We ran ωB97X-D3(BJ) on the gas-phase oxidative addition Rh(EtCp)(CO) + SiH2Cl2 → RhH(SiHCl2)(EtCp)(CO) and found that its Hirshfeld charge on the Rh in the first reactant is 0.21 e, its Si-H distance (reacting bond in the second reactant) is 1.47 Å, its Si-H Mayer bond order (reacting bond in the second reactant) is 0.94 and its Hirshfeld charge on the Si in the second reactant is 0.35 e.

When the gas-phase oxygen transfer Rh(MeCp) + N2O → RhO(MeCp) + N2 is calculated with ωB97X-D3(BJ), the Hirshfeld charge on the Rh in the first reactant is 0.23 e, the N-O distance (reacting bond in the second reactant) is 1.18 Å, the N-O Mayer bond order (reacting bond in the second reactant) is 1.74 and the Hirshfeld charge on the N at the reaction site in the second reactant is 0.22 e.